Computed values

compound	space group	case	functional	remark	result
Sn2AuNi3	No. 191	P6/mmm order with 33% unlike pairs	mBEEF	doubtful: it includes the strain energy of another functional's geometry	total energy with respect to the P6/mmm configuration with 67% unlike-atom pairs -16.83 meV per atom
Al4Y2InN7	No. 160	-	DFT-PBEsol	-	m_e* 0.26 m_0